Simulation summary

- a-Hf2Si2O5N2, reaction Hf-N + HF → Hf-F + H-N of one molecule with one Hf-N bond, at one 2.09 Å bond picked for a low transition state, with the attacked Hf bonded to 3 O and 3 N, and the leaving N to 1 Si and 2 Hf at angles of 111° and 122° to the bond, before the molecule comes: r2SCAN+rVV10 (remark: a learned potential made the glass) Bader charge of the attacked Hf 2.56 e, Bader charge of the leaving N -1.89 e
- a-HfSiO4, reaction Hf-O + H2 → Hf-H + H-O of one molecule with one Hf-O bond, at one 2.06 Å bond picked as typical, with the attacked Hf bonded to 6 O, and the leaving O to 3 Hf at angles of 111° and 115° to the bond, with the molecule beside it, before it reacts: r2SCAN+rVV10 (remark: a learned potential made the glass) Bader charge of the attacked Hf 2.66 e, Bader charge of the leaving O -1.28 e, Bader charge of the molecule's attacking H 0.00 e, Bader charge of the transferred H 0.00 e
- a-HfO2, reaction Hf-O + HF → Hf-F + H-O of one molecule with one Hf-O bond, at one 2.17 Å bond picked as typical, with the attacked Hf bonded to 7 O, and the leaving O to 4 Hf at angles of 101°, 106° and 130° to the bond, in the product: r2SCAN+rVV10 (remark: a learned potential made the glass; other bonds change too; the molecule splits at another bond first; the attacked bond doesn't fully break) Bader charge of the attacked Hf 2.70 e, Bader charge of the leaving O -1.32 e, Bader charge of the molecule's F -0.76 e, Bader charge of the transferred H 0.64 e
- amorphous HfAl2O5, reaction Hf-O + H2O → Hf-OH + H-O of one molecule with one Hf-O bond, at one 2.08 Å bond picked as typical, with the attacked Hf bonded to 7 O, and the leaving O to 1 Al and 3 Hf at angles of 100°, 100° and 115° to the bond, before the molecule comes: r2SCAN+rVV10 (remark: a learned potential made the glass) Bader charge of the attacked Hf 2.62 e, Bader charge of the leaving O -1.38 e